bare Mo(110) versus amorphous SiO2 with 4.1 OH per nm², initial uptake of trimethylindium after the inhibitor aniline (100 Pa; a full layer wherever it stays), precursor at 10 Pa / transition-state theory on r2SCAN+rVV10 (no better than guessing on published processes) (remark: this method missed its lab check on sticking probabilities; first steps on ideal surfaces, not a film's selectivity; one patch of a glass that a learned potential made; the slab has a lower form; this approach missed its lab check on selectivity) / log10 of the uptake rate ratio of Mo(110) to SiO$_{2}$ at 150 °C: -12.5 / log10 of the uptake rate ratio of Mo(110) to SiO$_{2}$ at 250 °C: -11.1 / log10 of the uptake rate ratio of Mo(110) to SiO$_{2}$ at 350 °C: -9.9